First-principles data

Fe₅Ni (P6̄m2) by PBEsol (remark: not the ground state) => net spin moment 0.37 μB per atom
NaLuSe2 (R-3m) by PBE => mass per unit volume 5.886 g/cm^3, ⟨d_NN⟩ 2.882 Å, lattice constant a 4.069 Å, c-axis lattice parameter 21.00 Å, average nearest-neighbor distance at the 6-coordinate Se site 2.933 Å
Ti₅CN₄ (R3̄m) by PET-OMat-S (machine-learned potential) => formation enthalpy -1.61 eV atom⁻¹
isoferroplatinum (Pt₃Fe) by PBEsol (remark: not the ground state) => calculated band gap E_g 0.00 eV
BaCaTi₂O₆ (P4mm), (001)-plane biaxial strain: +1.5% by PBE => atomic volume 12.8 Å³/atom
4H-ZnSe by RPBE (remark: doubtful: it includes the strain energy of another functional's geometry) => formation enthalpy -0.65 eV atom⁻¹ [measured: ZnSe (F-43m): formation enthalpy -163 kJ/mol]
cubic CaTiO3 (Pm-3m) by PBE => VRH Poisson's ratio 0.248, v_L (polycrystal) 9.096 km s⁻¹, polycrystalline shear wave velocity 5.263 km s⁻¹, θ_D from the mean sound velocity 765.2 K [measured: CaTiO3 (Pnma): Debye temperature 750 K (calorimetric, from low-temperature heat capacity); CaTiO3 (orthorhombic, Pnma): longitudinal speed of sound 8.84 km/s (polycrystal); CaTiO3 (perovskite, Pnma): Poisson's ratio 0.25, transverse speed of sound 5.07 km/s (isotropic aggregate)]
RuRh (Pm3̄m) by LDA => net spin moment 0.00 μB per atom